[r²SCAN + a Boltzmann size-effect model] Ni3Sb (space group Pmmn), top surface (111), transport along [10-1], monocrystalline, completely diffuse boundary scattering, cell chosen with a < b (remark: not checked against measurements; its bulk resistivity comes from a calculation that missed its lab check): square-wire resistivity at 295 K (5 nm wide) = 26.1 μΩ cm, square-wire resistivity at 295 K (10 nm wide) = 17.9 μΩ cm, square-wire resistivity at 295 K (20 nm wide) = 13.9 μΩ cm
[rev-vdW-DF2] C atom adsorbed on the Si-terminated CoSi2(111) surface (remark: this method missed its lab check; the surface itself rearranges): formation energy (against CH4(g) and H2(g)) = 2.83 eV